Computed values

Ni2CoCuIn2 (space group P3m1), on the lattice of Ni2AgCuIn2
functional: vdW-DF2
DOS near EF (about ±0.2 eV): 0.691 states/eV per atom
spin polarization around the Fermi energy: -14.46 %
highest spin magnetic moment among all atomic sites: 0.763 μ_B

Hf3Rh4Ni (space group P4/mmm)
functional: PBEsol
remark: doubtful: the average over energy may be far from the value at the Fermi level itself, and can even change the other way
DOS near EF (about ±0.2 eV): 0.414 states/eV per atom

Ta2Co2Al (space group P4/mbm), +3% biaxial strain in the (001) plane, other dimensions held
functional: LDA
remark: doubtful: the k-mesh, or the interpolation on it, may be too coarse
DOS near EF (about ±0.2 eV): 0.666 states/eV per atom

AuAlB4 (space group P6/mmm)
functional: LDA
DOS near EF (about ±0.2 eV): 0.136 states/eV per atom

ScPt5As (space group P4/mmm)
functional: WC
DOS near EF (about ±0.2 eV): 0.231 states/eV per atom

WNb2HfC3 (space group R3m), at 3 GPa
functional: r2SCAN
DOS near EF (about ±0.2 eV): 0.349 states/eV per atom

Al4CuLaGe2 (space group R-3m)
functional: r2SCAN
DOS near EF (about ±0.2 eV): 0.178 states/eV per atom

Ga2CaSb (space group P4/mmm)
functional: r2SCAN+SOC
DOS near EF (about ±0.2 eV): 0.392 states/eV per atom

TiS (space group P-6m2), at 4 GPa
functional: GW (G0W0@PBE)
DOS near EF (about ±0.2 eV): 0.132 states/eV per atom

Ga4Zr4TiHf (space group P4/m)
functional: HSE06
DOS near EF (about ±0.2 eV): 0.439 states/eV per atom
spin polarization around the Fermi energy: -5.46 %
highest spin magnetic moment among all atomic sites: 1.478 μ_B

isoferroplatinum (Pt3Fe), under biaxial strain of -1.6% in the (001) plane
functional: PBEsol
remark: not the ground state
DOS near EF (about ±0.2 eV): 1.198 states/eV per atom
avg. Fermi velocity vF: 3.046 10⁵ m/s
spin polarization around the Fermi energy: -41.31 %
highest spin magnetic moment among all atomic sites: 3.165 μ_B
strain energy: 8.188 meV/atom
⟨σ∥⟩ (tension positive): -5.809 GPa
lab value: unstrained Pt3Fe (Cu3Au type, Pm-3m): ordered moment = 3.3 μB (for Fe, atomically ordered, neutron diffraction)

HfRu2Cu (space group P4/mmm)
functional: HSE06
DOS near EF (about ±0.2 eV): 0.623 states/eV per atom
avg. Fermi velocity vF: 6.980 10⁵ m/s

Ni7Pt2 (space group P-31m)
functional: r2SCAN
DOS near EF (about ±0.2 eV): 1.329 states/eV per atom
spin polarization around the Fermi energy: -77.82 %
highest spin magnetic moment among all atomic sites: 0.834 μ_B

Ni2AgSn (space group F-43m)
functional: r2SCAN
DOS near EF (about ±0.2 eV): 0.580 states/eV per atom
avg. Fermi velocity vF: 6.120 10⁵ m/s

AgZrHf (space group P4/nmm)
functional: N12
DOS near EF (about ±0.2 eV): 0.617 states/eV per atom
shear modulus (VRH average): 45.67 GPa
Hill-averaged Young's modulus: 120.7 GPa
elastic stiffness coefficient c11: 181.1 GPa
elastic stiffness coefficient c12: 52.42 GPa
elastic stiffness coefficient c13: 101.2 GPa

Ga3Ru7 (space group C2/m)
functional: r2SCAN
DOS near EF (about ±0.2 eV): 0.747 states/eV per atom